Simulation summary

| compound | system | theory | remark | result |
|---|---|---|---|---|
| B≡Ge3 in place of •Ge≡Ge3 near the (001) Ge/GeO2 interface | depth in Ge = 0.8 Å, relative to interface 1 | HSE06 | one site in one model | total spin magnetisation in charge state 0 0.00 μ_B; shortest bond length of the B atom, to Ge, charge state 0 2.047 angstrom; Q(B) from IAO analysis, charge state 0 -0.37 e |
| O vacancy in the near-interface region of SiO2 on strained Si0.5Ge0.5(001) (matched to Si) | at a depth of 1.8 Å in amorphous SiO2 from interface 1, 2-fold coordinated by Si | HSE06 | one site in one model | total spin magnetisation in charge state 0 0.00 μ_B; shortest Si–Si internuclear distance across the vacancy with defect charge q = 0 2.46 angstrom |
| an In dangling bond (backed by two P and one O) with Si in place of the In near the interface of Al2O3 on In-terminated InP(001) | 0.4 Å into the InP from interface 1, the upper cation-terminated (001) face of InP against Al2O3 | HSE06 | one site in one model | total spin magnetisation in charge state 0 0.00 μ_B; shortest bond length of the Si atom, to O, charge state 0 1.711 angstrom; Q(Si) from IAO analysis, charge state 0 0.55 e |
| V_N defect in the interface region of Si3N4 on GaN(1-100) | at a depth of 2.5 Å in amorphous Si3N4 from interface 2, 3-fold coordinated by Si | HSE06 | one site in one model | total spin magnetisation in charge state 0 1 μ_B; shortest Si–Si internuclear distance across the vacancy with defect charge q = 0 2.37 angstrom; maximum Hirshfeld spin moment on a single atom (Si), charge state 0 0.34 μ_B |
| interstitial O near the interface of amorphous Al2O3 on amorphous InGaZn4O7 | 0.1 Å into the amorphous Al2O3 from interface 1, bonded to 2 O at charge +2, bonded to 2 Al + 3 Zn at charge -2 | HSE06 | one site in one model; its depth differs with its charge | total spin magnetisation in charge state +2 0.00 μ_B; nearest-neighbor distance of the O atom, to O, charge state +2 1.414 angstrom; Q(O) from IAO analysis, charge state +2 -0.02 e |
| Pt on Si's site with added H near the interface of SiO2 on Si0.75Ge0.25(001) strained to Si | 3.4 Å into the Si0.75Ge0.25 from interface 1 | HSE06 | one site in one model | total spin magnetisation in charge state 0 1 μ_B; maximum Hirshfeld spin moment on a single atom (Pt), charge state 0 0.23 μ_B |
| C on Si's site near the interface of nitrided SiO2 on the polar faces of 4H-SiC | 3.9 Å into the 4H-SiC from interface 2, the C face, (000-1), of 4H-SiC against nitrided SiO2, at a site bonded to 4 C | HSE06 | one site in one model | total spin magnetisation in charge state +1 1 μ_B; nearest-neighbor distance of the C atom, to C, charge state +1 1.515 angstrom; Q(C) from IAO analysis, charge state +1 0.18 e; maximum Hirshfeld spin moment on a single atom (C), charge state +1 0.52 μ_B |
| oxygen interstitial close to the amorphous HfO2/amorphous InGa3Zn2O8 interface | 0.0 Å into a-HfO2 from interface 2, q = +2: 2 O neighbours, q = -2: 2 Hf + 1 In + 1 Zn neighbours | HSE06 | one site in one model; the defect moves or rebonds away from this site | total spin magnetisation in charge state -1 1 μ_B; shortest bond length of the O atom, to Zn, charge state -1 1.973 angstrom; Q(O) from IAO analysis, charge state -1 -0.86 e; maximum Hirshfeld spin moment on a single atom (O), charge state -1 0.70 μ_B |